Calculated properties

AlGaMgO4 [No. 74] by PBEsol => bulk modulus K 184 GPa